Compound	System	Functional	Result
adsorbed N(CH3)2 on Al-terminated Ni2Al3(10-11)	-	rev-vdW-DF2	shortest bond from adsorbate N to surface Al 2.06 Å; C-H bond length within the adsorbate 1.10 Å; C-N bond length within the adsorbate 1.48 Å
BDMADMS precursor on a clean Al(111) surface	not dissociated, surface concentration 0.91E14 cm-2	r2SCAN+rVV10	shortest bond from adsorbate N to surface Al 2.18 Å; largest change in Si-N bond length on adsorption 0.123 Å; largest change in C-N bond length on adsorption 0.045 Å; largest change in Si-C bond length on adsorption -0.016 Å